First-principles data

Crystal; Case; Theory; Remark; Result
CH3CH2I* dissociation into CH3CHI* + H* on the Ir(111) surface at an acac coverage of 3.1 nm⁻²; 1.61 nm² cell, acac: acetylacetonate; harmonic transition-state theory on optB88-vdW//rev-vdW-DF2; "the same calculation in rev-vdW-DF2 missed its lab check on clean surfaces' barriers; the layer has a lower arrangement that the search missed; the layer rearranges into a higher form than its reference, and a lower one may exist; the search may have missed a lower arrangement of the layer"; "log10 of the forward rate constant in s⁻¹ (200 °C) -10.3; log10 of the forward rate constant in s⁻¹ (300 °C) -6.5; log10 of the forward rate constant in s⁻¹ (400 °C) -3.8; log10 of the reaction probability per collision from the gas (300 °C, if the layer doesn't block it) -18.8"
reaction MoH2Cp2* → MoHCp2* + H* on Mo(321) precovered with 10.8 O per nm²; lateral cell area: 1.67 nm²; harmonic transition-state theory on optB88-vdW//rev-vdW-DF2; "the same calculation in rev-vdW-DF2 missed its lab check on clean surfaces' barriers; an adsorbate's ring lies on the surface, and has nearly left its metal; an adsorbed state may be short-lived; it may split as it lands; no saddle, as the path falls straight to the products; may be too fast, as any rise to the separated fragments isn't counted"; "log10 of the forward rate constant in s⁻¹ (200 °C) 12.6; log10 of the forward rate constant in s⁻¹ (300 °C) 12.7; log10 of the forward rate constant in s⁻¹ (400 °C) 12.7"